When Mn4SiP3 (space group Pm, No. 6) is calculated with r2SCAN (remark: the magnetic order is undecided), the magnetic moment is 0.00 μ_B/atom. We ran r2SCAN+rVV10 on InOCl (space group Pmmn) and found that its magnetic moment is 0.00 μ_B/atom. When Ga7AlO12 (space group P-1, No. 2) is calculated with r2SCAN, the magnetic moment is 0.00 μ_B/atom. We ran HSE06 on Ag2BiIF4 (space group Pnma, No. 62) and found that its magnetic moment is 0.00 μ_B/atom.